DFT results

According to r2SCAN+rVV10, adsorbed CH3CO2H on the bare (110) facet of InP (molecular adsorption, coverage 0.68 nm⁻²) has a net QTAIM charge of the adsorbate of -0.04 e and a ΔE_vac on adsorption of -0.47 eV.
According to HSE06 ΔSCF on r2SCAN geometries, a Ga atom (neighbours O at 1.87, 1.94 and 1.94 Å; H at 1.59 Å; nearest metal Zn at 2.81 Å; 1.59 Å from the defect) at interstitial H (charge -1; as H on metal; nearest metals Ga at 1.6 Å, Ga at 2.3 Å, Zn at 2.6 Å, Zn at 3.1 Å and Zn at 3.3 Å) in amorphous In-Ga-Zn oxide (In:Ga:Zn = 1:3:6) (remark: not checked against measurements; a learned potential made the glass; usually not the lowest form at this charge; without the cell's charged background, about 0.2 eV higher per unit of positive charge) has an E_B(Ga 2p) − ⟨E_B(Ga 2p, defect-free film)⟩ of -0.28 eV.